DFT results

Task: estimate the PBEsol result for LaAgSeSO8 in P3m1 (remark: doubtful: the cell and its end members may not have kept one structure).
Answer: energy of mixing from LaAgS2O8 and LaAgSe2O8 in the P-3m1 structure 7.872 meV/atom